{"compound": "YLa2CaS4", "space_group": "P2/m, No. 10", "method": "r2SCAN", "imaginary part of the interband dielectric function at 3 eV": 1.3, "imaginary part of the interband dielectric function at 5 eV": 4.2}
{"compound": "ZnCu2La2", "space_group": "C2/c, No. 15", "method": "r2SCAN", "imaginary part of the interband dielectric function at 3 eV": 7.1, "imaginary part of the interband dielectric function at 5 eV": 6.1}
{"compound": "SnPdSb", "space_group": "F-43m, No. 216", "method": "r2SCAN", "imaginary part of the interband dielectric function at 0.5 eV": 29, "imaginary part of the interband dielectric function at 0.75 eV": 16, "imaginary part of the interband dielectric function at 1 eV": 5.4, "imaginary part of the interband dielectric function at 1.25 eV": 17, "imaginary part of the interband dielectric function at 1.5 eV": 32, "imaginary part of the interband dielectric function at 2 eV": 29}
{"compound": "RuTaSi", "space_group": "Pnma, No. 62", "method": "r2SCAN", "imaginary part of the interband dielectric function at 3 eV": 16, "imaginary part of the interband dielectric function at 5 eV": 9.8}